Calculated properties

Crystal; Symmetry; Theory; Result
CaFeCoC2; I-4m2, No. 119; HSE06; "near-Fermi-level density of states (DOS, window half-width ≈ 0.2 eV) 0.194 states/eV per atom; GH 87.08 GPa; VRH Young's modulus 218.0 GPa; elastic stiffness constant C11 424.7 GPa; elastic stiffness constant C12 93.23 GPa; elastic stiffness constant C13 45.57 GPa"
ordered Cs0.5K2.5P; P3m1, No. 156; r²SCAN; compression modulus 15 GPa